Computed values

PET-OMat-S (machine-learned potential) gives AgIn2Sb [#38] a B_0 of 39 GPa.